Computed values

RPBE//rev-vdW-DF2 run on reaction Ni(EtCp)2* → Ni(cyclo[C(CHCH3)CHCHCHCH])(EtCp)* + H* on Ni/Si-terminated NiSi(111) precovered with 3.9 I per nm², 1.54 nm² cell (remark: the layer rearranges into a higher form than its reference, and a lower one may exist; any barrier to entering the layer is left out) finished: TS energy vs. gas-phase reactant = 1.25 eV